Compound	Case	Method	Result
transition state of the gas-phase protolysis Pt(MeCp)(CH3)(NH2)2 + NH3 → Pt(MeCp)(NH2)3 + CH4	S = 0 pathway	ωB97X-D3(BJ)	Pt-C distance (breaking bond) 2.34 Å; Pt-C Mayer bond order (breaking bond) 0.44; H-N distance (breaking bond) 1.35 Å; H-N Mayer bond order (breaking bond) 0.37; Pt-N distance (forming bond) 2.05 Å; Pt-N Mayer bond order (forming bond) 0.70
reactant complex of the gas-phase protolysis Pt(CH3)2(cod) + (CH3)2NNH2 → Pt(CH3N(CH3)NH)(CH3)(cod) + CH4	singlet; cod: 1,5-cyclooctadiene	ωB97X-D3(BJ)	Pt-C distance (bond that the reaction breaks) 2.06 Å; Pt-C Mayer bond order (bond that the reaction breaks) 0.99; H-N distance (bond that the reaction breaks) 1.02 Å; H-N Mayer bond order (bond that the reaction breaks) 0.96; Pt-N distance (bond that the reaction forms) 3.54 Å; Pt-N Mayer bond order (bond that the reaction forms) 0.04